DD-RSH-CAM predicts that the point defect Ti$_{\mathrm{i}}$ in ferroelectric LiNbO$_{3}$ has a luminescence band width at 300 K for capture of a hole by the defect with charge +3 of 0.79 eV.

r²SCAN with HSE06 band edges predicts that the Al$_{Sn}$ defect in SnHgCu$_2$SeS$_3$ [Cm, monoclinic] has an acceptor ionization energy (0/−1) of 0.05 eV and a (0/−1) charge transition level below the CBM of 0.57 eV.

r²SCAN with HSE06 band edges predicts that the point defect O$_{\mathrm{P}}$ in Mg$_{2}$Si$_{2}$AsP$_{3}$ [No. 5] (2b (0, 0.72, 0.5)) has a (+1/0) charge transition level above the VBM of 1.12 eV, a donor ionization energy (+1/0) of 0.81 eV, an acceptor ionization energy (0/−1) of 1.45 eV and a (0/−1) charge transition level below the CBM of 0.48 eV.

r²SCAN with HSE06 band edges predicts that barium titanium oxide (Ba$_{3}$Ti$_{2}$O$_{7}$) [No. 42] (remark: only lower bounds) has a p-type pinning energy E$_{pin}$(p) − E$_{VBM}$ of 1.18 eV and an n-type pinning energy below the conduction band minimum of -0.81 eV.

r2SCAN meta-GGA predicts that the (10-10) surface of Pd3B [P6322] (ending in half a plane of Pd over Pd2B) has a surface formation energy of 1.7 J/m^2.

r2SCAN meta-GGA gives the (110) surface plane of magnesium niobium oxide (MgNb$_{2}$O$_{4}$) [No. 57] (Nb$_{2}$O-terminated, with 3 O beneath, from the bulk band edges) an E$_{vac}$ − E$_{CBM}$ of 2.5 eV.

r²SCAN with HSE06 band edges predicts that the point defect Vac$_{\mathrm{O}}$ in copper tantalum oxide (Cu$_{3}$Ta$_{7}$O$_{19}$) [No. 176] (4e position (0, 0, 0.16), grown under conditions most conducive to this defect) (remark: further charges may be stable) has a ΔH$_{f}$ (E$_{F}$ = E$_{VBM}$ + E$_{g}$/2) of 2.34 eV.

HSE06 hybrid DFT gives interstitial iron (Fe$_{\mathrm{i}}$) diffusion in zircon-type ZrSiO$_{4}$ (neutral, unpaired electrons: 2) (remark: this method missed its lab check) a migration barrier along [0 0 1] of 0.33 eV.

r2SCAN meta-GGA gives a dilute Bi solute in Cu3Sn [P63/mmc] (remark: it replaces Sn) a solution energy E$_{sol}$ at solute saturation of 0.86 eV and a volume change ΔV of 6.8 Å³ per solute atom.

r2SCAN meta-GGA predicts that a pair of Fe_Si and Si_Fe antisite defects in B2 FeSi (charge: 0) has a ΔE for site exchange of a nearby atom pair of 3.96 eV.

r²SCAN with HSE06 band edges gives the point defect Vac$_{\mathrm{Cu}}$ in LaBiCu$_{2}$O$_{2}$S$_{2}$ [No. 99] (at the chemical potential limit most favorable to the defect) a ΔH$_{f}$ (E$_{F}$ = E$_{VBM}$ + E$_{g}$/2) of 0.30 eV.

r2SCAN meta-GGA gives a statistically disordered mixed crystal of CuBS$_{0.5}$Se$_{1.5}$ [No. 122] a heat of formation of -0.2 eV/atom.